dissociation of adsorbed N₂H₄ into adsorbed NH₂NH and H on (CH₃)₃CN-precovered Mo(110) (1.7 (CH₃)₃CN per nm²), A = 1.75 nm² | harmonic transition-state theory on RPBE//rev-vdW-DF2 (remark: any barrier to entering the layer is left out) | log₁₀ of the reaction probability per gas-surface collision at 300 °C, without blocking by the layer -2.3